DFT-r2SCAN run on ordered In0.6Al0.4P0.8Sb0.2 in R3m, no. 160 finished: ΔHf = -0.4 eV/atom
r2SCAN+rVV10 run on PtTiS4 in P-3m1, no. 164 finished: near-Fermi-level density of states (DOS, window half-width ≈ 0.4 eV) = 0.188 states/eV per atom
DFT-PBEsol run on Heusler Co2FeGe in Fm-3m, no. 225, substitutional titanium on the iron site, substituted fraction x = 1/8 finished: near-Fermi-level density of states (DOS, window half-width ≈ 0.4 eV) = 1.121 states/eV per atom, electron spin polarization in an energy window around EF = -60.82 %, total magnetic moment per cell = 39.87 μ_B, largest single-site spin moment (m_max) = 2.824 μ_B
rVV10 run on NbZrHf2S8 in Pm, no. 6, 2D slab, 1-layer finished: workfunction = 5.6 eV
N12 run on Al2WTa5C4 in P-3m1, no. 164, neutral tantalum self-interstitial, 48-atom cell, chemical potentials of the pure elements (remark: doubtful: it includes the strain energy of another functional's geometry) finished: E_f = 2.6 eV
DFT-r2SCAN run on AgPt4La in F-43m, no. 216 finished: near-Fermi-level density of states (DOS, window half-width ≈ 0.4 eV) = 0.564 states/eV per atom
HSE06+D3(BJ) run on Zr2PtS6 in P-3m1, neutral Pt vacancy, 36-atom cell, from the pure elements (remark: doubtful: it includes the strain energy of another functional's geometry) finished: E_f = 4.3 eV
DFT-PBEsol run on Al3NiPt2TiHf2 in Amm2, no. 38 finished: aggregate shear-wave velocity VS = 2.636 km s⁻¹, θD^el = 347.8 K
HSE06+D3 run on ordered PtS1.5Se0.5 in Cm, no. 8, 2D slab, number of layers: 2 (remark: doubtful) finished: electron affinity = 4.9 eV
DFT-PBEsol run on ordered Al0.6Ga0.4P in Imm2, no. 44 finished: polycrystalline shear modulus in the Voigt-Reuss-Hill approximation = 48.42 GPa, Young's modulus (Voigt–Reuss–Hill average) = 122.3 GPa, Poisson's ratio (Hill) = 0.263, hardness (Vickers, empirical estimate) = 7.311 GPa, longitudinal wave speed cL in a polycrystal = 7.007 km s⁻¹, aggregate shear-wave velocity VS = 3.974 km s⁻¹
WC run on MnAu2Zn in Fm-3m finished: near-Fermi-level density of states (DOS, window half-width ≈ 0.2 eV) = 0.442 states/eV per atom, average Fermi velocity = 8.056 10⁵ m/s, electron spin polarization in an energy window around EF = -31.50 %, largest single-site spin moment (m_max) = 3.862 μ_B
PET-OMAD-S (machine-learned potential) run on GaPt2La in P63/mmc, no. 194 finished: C44 = 19.30 GPa, Poisson's ratio (Hill) = 0.383, longitudinal wave speed cL in a polycrystal = 3.362 km s⁻¹, aggregate shear-wave velocity VS = 1.464 km s⁻¹, θD^el = 179.9 K
DFT-PBEsol run on CoFeGe4 in Cmmm, no. 65 finished: magnetic moment per atom = 0.1 μB/atom
vdW-DF2 run on B3P2Sb in P3m1, no. 156, substitutional sulfur on the phosphorus site (site 4 of 4), substituted fraction x = 1/16 (remark: doubtful: it includes the strain energy of another functional's geometry) finished: substitutional energy = 1.7 eV
HSEsol run on NiHf6Se2 in P31m, no. 157, neutral hydrogen in an interstitial position, supercell of 27 atoms finished: near-Fermi-level density of states (DOS, window half-width ≈ 0.4 eV) = 0.451 states/eV per atom
r2SCAN+rVV10 run on L12-ordered CuAu3, substitutional zinc on the gold site, substituted fraction x = 1/24 finished: substitutional energy = -0.4 eV
DFT-r2SCAN run on Be4NaAs3 in R-3m, no. 166, neutral missing arsenic atom (4-fold site), supercell of 32 atoms finished: avg. 1NN radial relaxation around the defect (+ outward, − inward) = -0.186 Å, maximum host-atom displacement Δr_max = 1.238 Å
r2SCAN-L run on InPS2Se2 in C2, no. 5, (100) face, 14.7 Å thick film (remark: doubtful: it includes the strain energy of another functional's geometry) finished: specific surface energy = 0.3 J/m²
DFT-HSE06 run on Mn3NaO6 in C2/m, no. 12, (010) face, 12.6 Å thick film finished: electron affinity = 3.6 eV
DFT-PBEsol run on ordered HgSn0.5Si0.5As2 in I-4, no. 82, (100) face, 6.0 Å thick film finished: calculated minimum vertical band gap = 1.037 eV
r2SCAN+SOC run on Rh3Ir in Pmmm, no. 47, (110) face, 10.9 Å thick film finished: workfunction = 5.3 eV
DFT-r2SCAN run on InBi3Te4 in I4/mmm, (100) surface, 9.6 Å film finished: specific surface energy = 0.2 J/m²
DFT-r2SCAN run on IrSbAs in P21/c, no. 14, (100) face, 11.6 Å thick film finished: ionisation energy = 4.9 eV
GW (G0W0@r2SCAN) run on ZnSiO3 in R3m, no. 160, substitutional nitrogen on the oxygen site (site 1 of 3), N doping level: 16.7% finished: calculated widest band gap in the vicinity of the Fermi level = 1.658 eV, calculated energy of the lowest unoccupied state relative to the highest occupied state = 1.658 eV